First-principles data

AgCuInY (F-43m), neutral Cu-on-Y antisite defect, 32-atom simulation cell, with respect to the elemental phases
functional: GGA-PBEsol
formation energy: 2.27 eV

ZrSnS4 (C2/m), neutral Sn interstitial, 36-atom cell, from the pure elements
functional: r2SCAN+D3(BJ)-ATM
formation energy: 0.87 eV

SSb2Te2 (Cm), neutral vacancy on the S sublattice (6-fold site), 30-atom simulation cell, with respect to the elemental phases
functional: r2SCAN+D3(BJ)
remark: doubtful
formation energy: 1.67 eV

P3V5 (P63/mcm), neutral vacancy on the vanadium sublattice (15-fold site), 32-site supercell, μ_P at the P-rich limit
functional: OFR2
remark: doubtful: it includes the strain energy of another functional's geometry
formation energy: 0.28 eV

ScAgTe2 (R3m), neutral Ag-on-Te antisite (4-fold site), 28-atom cell, from the pure elements
functional: r2SCAN+D3(BJ)
formation energy: 3.54 eV

Mg4Pt2PdAu (R-3m), neutral Au vacancy, 32-atom cell, from the pure elements
functional: rev-vdW-DF2
remark: doubtful: it includes the strain energy of another functional's geometry
formation energy: 0.83 eV

Hf6Zr2C3N5 (Cm), neutral Zr-on-Hf antisite (site 1 of 6), 48-atom cell, from the pure elements
functional: GGA-PBEsol
formation energy: -0.15 eV

Cu9Zn2Zr (C2/m), neutral vacancy on the Cu sublattice (site 2 of 3), 36-atom simulation cell, with respect to the elemental phases
functional: r²SCAN
formation energy: 1.06 eV

CMoN3Ti7 (Cm), neutral Mo self-interstitial, 36-atom simulation cell, with respect to the elemental phases
functional: DFT-LDA
remark: doubtful: it includes the strain energy of another functional's geometry
formation energy: 3.06 eV

Cu2RhZn5 (C2/m), neutral vacancy on the Zn sublattice (next to 4 Cu, 2 Rh and 6 Zn), 32-atom simulation cell, with respect to the elemental phases
functional: HSE
remark: doubtful: it includes the strain energy of another functional's geometry
formation energy: 1.07 eV

C4MoSiW2 (P3m1), neutral vacancy on the C sublattice (next to 3 Mo and 1 W), 32-atom simulation cell, with respect to the elemental phases
functional: MACE-MPA-0 (machine-learned potential)
formation energy: -0.14 eV

Mg2Ge (dimagnesium germanide) (P31m), neutral vacancy on the Ge sublattice (site 2 of 2), 27-site supercell, μ_Ge at the Ge-rich limit
functional: rev-vdW-DF2
remark: doubtful: it includes the strain energy of another functional's geometry
formation energy: 1.60 eV

Hf3Se8Ti (P-3m1), neutral vacancy on the Se sublattice (site 3 of 4), 36-atom simulation cell, with respect to the elemental phases
functional: rVV10
formation energy: 1.81 eV

MgMoO6Ra2 (Fm-3m), neutral vacancy on the Ra sublattice, 30-atom simulation cell, with respect to the elemental phases
functional: HSE
remark: doubtful: it includes the strain energy of another functional's geometry
formation energy: 9.44 eV

Ba3LiNb2O9 (P-3m1), neutral He in an interstitial position, 30-atom simulation cell, with respect to the elemental phases
functional: r2SCAN+D3(BJ)-ATM
remark: doubtful: the cells may differ in a second way, such as a distortion that only some of them made, so their differences needn't come from the stated change
formation energy: 0.00 eV

Ga2MgSe2Te2 (P1), neutral Mg-on-Ga antisite defect (site 1 of 2), 35-atom simulation cell, with respect to the elemental phases
functional: GGA-PBEsol
formation energy: -0.10 eV

AlMg3Pd4 (I4/mmm), neutral Pd-on-Mg antisite defect (14-fold site), 32-atom simulation cell, with respect to the elemental phases
functional: r2SCAN+rVV10
formation energy: 0.72 eV

Ga2In2Se5Te (P1), neutral In self-interstitial, 30-atom simulation cell, with respect to the elemental phases
functional: PET-MAD-S 1.6+D3(BJ) (machine-learned potential)
formation energy: 0.61 eV

CdSe2Te6Zn7 (Pmm2), neutral vacancy on the Zn sublattice (site 2 of 5), 32-atom simulation cell, with respect to the elemental phases
functional: GGA-PBEsol
formation energy: 2.12 eV

HfSn3S5Se3 (Pm), neutral Se vacancy (next to 1 Hf and 2 Sn), 36-atom cell, from the pure elements
functional: SOGGA11
remark: doubtful: it includes the strain energy of another functional's geometry
formation energy: 1.56 eV

Pt3Sr (R-3m), neutral vacancy on the Sr sublattice (16-fold site), 36-site supercell, μ_Pt at the Pt-rich limit
functional: HSE
remark: doubtful: it includes the strain energy of another functional's geometry
formation energy: 0.24 eV

CdCl6InRb (P312), neutral vacancy on the Cl sublattice, 27-atom simulation cell, with respect to the elemental phases
functional: AM05
remark: doubtful: it includes the strain energy of another functional's geometry
formation energy: 2.68 eV

AlInMg (P4/nmm), neutral Al-on-In antisite defect, 54-atom simulation cell, with respect to the elemental phases
functional: GGA-PBEsol
formation energy: 0.30 eV

SeTeY2 (P63/mmc), neutral Y self-interstitial, 32-atom simulation cell, with respect to the elemental phases
functional: r²SCAN
formation energy: 4.41 eV